DFT results

crystal; functional; remark; result
MnPt(001) (P4/mmm)/YSi2(10-10) (P6/mmm) interface; r2SCAN+rVV10; -; "work per unit area to separate the interface into two free surfaces 4.78 J m⁻²; shortest nearest-neighbor distance across the interface 2.39 Å; Φ(MnPt) − Φ(YSi2) 0.593 eV"
RuAl(110) (Pm-3m)/Te4O9(0001) (R-3) interface, lattice match 2; r2SCAN+rVV10; this method failed a lab check: work of separation; work per unit area to separate the interface into two free surfaces 1.52 J m⁻²
Al(110) (Fm-3m)/LaRu2(110) (Fd-3m) interface, lattice match 4; r2SCAN+rVV10; -; "work per unit area to separate the interface into two free surfaces 4.05 J m⁻²; shortest nearest-neighbor distance across the interface 2.39 Å; Φ(Al) − Φ(LaRu2) 0.597 eV"
P63/mmc La(0001) on R3c LiTaO3(11-20); r2SCAN+rVV10; this method failed a lab check: work of separation; work per unit area to separate the interface into two free surfaces 1.87 J m⁻²
LaSn3(111) (Pm-3m)/MgPd(111) (Pm-3m) interface; r2SCAN+rVV10; -; "work per unit area to separate the interface into two free surfaces 2.21 J m⁻²; shortest nearest-neighbor distance across the interface 2.62 Å; Φ(LaSn3) − Φ(MgPd) -0.731 eV"
Fm-3m Cu(111) on Pnma GeS(100); r2SCAN+rVV10; this method failed a lab check: work of separation; work per unit area to separate the interface into two free surfaces 1.11 J m⁻²
KDyS2(10-14) (R-3m)/PbSe(110) (Fm-3m) interface; r2SCAN+rVV10; -; "work per unit area to separate the interface into two free surfaces 0.479 J m⁻²; shortest nearest-neighbor distance across the interface 2.97 Å; interface dipole barrier -0.541 eV"
CuAl2(110) (I4/mcm)/YPt3(111) (Pm-3m) interface; r2SCAN+rVV10; -; "work per unit area to separate the interface into two free surfaces 3.69 J m⁻²; shortest nearest-neighbor distance across the interface 2.46 Å; Φ(CuAl2) − Φ(YPt3) 0.224 eV"
YF3(111)/TiN(001) interface; r2SCAN+rVV10; this method failed a lab check: a work of adhesion's change between two substrates; "reversible work per unit area to separate the interface into two free surfaces 0.920 J m⁻²; adhesion work (no more than twice the surface energy of the metal) 0.917 J m⁻²; wetting angle θ 119 °"
Pm-3n V3Sn(100) on Pnma GeS(001); r2SCAN+rVV10; this method failed a lab check: work of separation; work per unit area to separate the interface into two free surfaces 2.47 J m⁻²
VN(100) (Fm-3m)/ScPtSb(110) (F-43m) interface, lattice match 2; r2SCAN+rVV10; this method failed a lab check: work of separation; work per unit area to separate the interface into two free surfaces 1.38 J m⁻²
AgBr(100) (Fm-3m)/BaHfN2(001) (P4/nmm) interface, lattice match 2; r2SCAN+rVV10; -; "work per unit area to separate the interface into two free surfaces 0.951 J m⁻²; shortest nearest-neighbor distance across the interface 2.06 Å; interface dipole barrier 1.86 eV"
BAs(110) (F-43m)/Ba2ZrS4(101) (I4/mmm) interface, lattice match 3; r2SCAN+rVV10; -; "work per unit area to separate the interface into two free surfaces 0.876 J m⁻²; shortest nearest-neighbor distance across the interface 1.92 Å; interface dipole barrier 1.23 eV"
CoAl(110) (Pm-3m)/KSmS2(0001) (R-3m) interface, lattice match 2; r2SCAN+rVV10; this method failed a lab check: work of separation; work per unit area to separate the interface into two free surfaces 0.346 J m⁻²
CaF2(111) (Fm-3m)/Au2O3(100) (Fdd2) interface; r2SCAN+rVV10; -; "work per unit area to separate the interface into two free surfaces 0.370 J m⁻²; shortest nearest-neighbor distance across the interface 2.61 Å; interface dipole barrier -0.0560 eV"
Ti4O5(001) (I4/m)/TiN(100) (Fm-3m) interface; r2SCAN+rVV10; -; "work per unit area to separate the interface into two free surfaces 3.17 J m⁻²; shortest nearest-neighbor distance across the interface 2.03 Å; Φ(Ti4O5) − Φ(TiN) -0.742 eV"
CuScS2(11-20) (P3m1)/SrTiN2(001) (P4/nmm) interface; r2SCAN+rVV10; -; "work per unit area to separate the interface into two free surfaces 1.00 J m⁻²; shortest nearest-neighbor distance across the interface 2.10 Å; interface dipole barrier 2.66 eV"
Sn(100) (I41/amd)/PdCoO2(0001) (R-3m) interface, lattice match 3; r2SCAN+rVV10; -; "work per unit area to separate the interface into two free surfaces 3.80 J m⁻²; shortest nearest-neighbor distance across the interface 2.48 Å; Φ(Sn) − Φ(PdCoO2) -0.292 eV"
CuAu(101) on Ca-ended CaTiO3(010) (orthorhombic perovskite structure); r2SCAN+rVV10; this method failed a lab check: a work of adhesion's change between two substrates; "reversible work per unit area to separate the interface into two free surfaces 0.920 J m⁻²; adhesion work (no more than twice the surface energy of the metal) 0.920 J m⁻²; wetting angle θ 110 °"
HoRh(110) (Pm-3m)/W(110) (Im-3m) interface; r2SCAN+rVV10; -; "work per unit area to separate the interface into two free surfaces 3.70 J m⁻²; shortest nearest-neighbor distance across the interface 2.51 Å; Φ(HoRh) − Φ(W) -1.16 eV"
Fd-3m MgAl2O4(110) on Fd-3m Si(110); r2SCAN+rVV10; -; "work per unit area to separate the interface into two free surfaces 1.62 J m⁻²; shortest nearest-neighbor distance across the interface 1.73 Å; interface dipole barrier -1.63 eV"
Nd2O2Se(01-11) (P-3m1)/SnO2(100) (P42/mnm) interface; r2SCAN+rVV10; -; "work per unit area to separate the interface into two free surfaces 0.905 J m⁻²; shortest nearest-neighbor distance across the interface 2.05 Å; interface dipole barrier -1.15 eV"
YSi2(11-20) (P6/mmm)/CuGaO2(01-12) (R-3m) interface; r2SCAN+rVV10; this method failed a lab check: work of separation; work per unit area to separate the interface into two free surfaces 0.859 J m⁻²
Al(111) (Fm-3m)/Te(10-10) (P3121) interface, lattice match 2; r2SCAN+rVV10; this method failed a lab check: work of separation; work per unit area to separate the interface into two free surfaces 0.792 J m⁻²
Pd2Si(10-10) (P-62m)/CoGe(110) (C2/m) interface; r2SCAN+rVV10; -; "work per unit area to separate the interface into two free surfaces 3.21 J m⁻²; shortest nearest-neighbor distance across the interface 2.26 Å; Φ(Pd2Si) − Φ(CoGe) -0.0731 eV"
P63/mmc CuScO2(11-20) on Fd-3m Si(100), fit 3; r2SCAN+rVV10; -; "work per unit area to separate the interface into two free surfaces 1.88 J m⁻²; shortest nearest-neighbor distance across the interface 1.69 Å; interface dipole barrier -2.05 eV"
Cu2CdGeTe4(110) (I-42m)/MoSe2(0001) (P63/mmc) interface; r2SCAN+rVV10; -; "work per unit area to separate the interface into two free surfaces 0.254 J m⁻²; shortest nearest-neighbor distance across the interface 2.42 Å; interface dipole barrier 0.462 eV"
ErMg(110) (Pm-3m)/Cu2ZnGeS4(110) (I-42m) interface, lattice match 2; r2SCAN+rVV10; this method failed a lab check: work of separation; work per unit area to separate the interface into two free surfaces 2.73 J m⁻²
Im-3m Li(110) on Pm-3m TbHg(110); r2SCAN+rVV10; -; "work per unit area to separate the interface into two free surfaces 1.40 J m⁻²; shortest nearest-neighbor distance across the interface 2.73 Å; Φ(Li) − Φ(TbHg) -0.456 eV"
Bi2GeTe4(0001) (R-3m)/MoSe2(0001) (P63/mmc) interface; r2SCAN+rVV10; -; "work per unit area to separate the interface into two free surfaces 0.268 J m⁻²; shortest nearest-neighbor distance across the interface 3.68 Å; interface dipole barrier -0.0336 eV"
Pm-3m Cu3Au(110) on P-3m1 BaMg2P2(0001); r2SCAN+rVV10; this method failed a lab check: work of separation; work per unit area to separate the interface into two free surfaces 2.04 J m⁻²
Au(100) (Fm-3m)/Sr3Sn2O7(100) (Cmcm) interface; r2SCAN+rVV10; this method failed a lab check: work of separation; work per unit area to separate the interface into two free surfaces 0.839 J m⁻²